hybrid DFT (HSE06) gives ZrOTe (space group P4/nmm) a calculated least direct gap of 1.60 eV, a calculated band gap with spin-orbit coupling of 1.10 eV, a density of 6.19 g/cm³ and an energy above competing phases of 34 meV/atom. DFT (r2SCAN) predicts that La28Pd11As (space group Cm) (remark: the magnetic order is undecided) has a largest atomic moment of 0.23 μB, a magnetisation of 0.02 T and a size of the spin polarisation at Fermi level of 2 %. DFT (r2SCAN) predicts that Li$_{4}$Sn$_{3}$O$_{8}$ (space group R$\bar{3}$m) has a density of 5.00 g/cm³, an energy above competing phases of 56 meV/atom and a cohesive energy of 4.55 eV/atom. vdW-DF-cx gives 1T-IrTe$_{2}$ a net moment of 0.00 μB/atom.